Simulation summary

Task: estimate the r²SCAN result for As8Ge3Mg4Ti (space group P-4, #81).
Answer: calculated density 4.02 g/cm³, ΔE vs. competing phases 85 meV atom⁻¹ and E_coh per atom 3.29 eV/atom

Q: What does r²SCAN give for Be2Mg3Mo2N6 (space group P-3m1, #164)?
A: The calculated density is 5.30 g/cm³, the ΔE vs. competing phases is 0 meV atom⁻¹ and the E_coh per atom is 5.18 eV/atom.